First-principles data

Bi₂CoZr₆ [P-62m] / r2SCAN / n(Zr 4d) per atom summed over filled states: 3.1 / centre of gravity of the occupied Zr 4d states with respect to the Fermi energy: -1.61 eV / n(Co 3d) per atom summed over filled states: 7.8 / centre of gravity of the occupied Co 3d states with respect to the Fermi energy: -1.89 eV / n(Bi 6s) per atom summed over filled states: 1.6 / centre of gravity of the occupied Bi 6s states with respect to the Fermi energy: -11.75 eV
CuAl₂O₄ (copper aluminate) [I4₁/amd] / r2SCAN+U / n(Cu 3d) per atom summed over filled states: 9.1 / DOS-weighted average of E − E_VBM over occupied Cu 3d states: -3.40 eV / n(Al 3p) per atom summed over filled states: 0.7 / DOS-weighted average of E − E_VBM over occupied Al 3p states: -4.13 eV / n(O 2p) per atom summed over filled states: 5.2 / DOS-weighted average of E − E_VBM over occupied O 2p states: -3.17 eV